Simulation summary

crystal  functional  position of the A absorption band of Bi³⁺ [eV]  photon energy of Bi³⁺ luminescence [eV]
CaO (calcia)  r²SCAN with spin-orbit coupling, ΔSCF scaled to measurement  3.57  3.30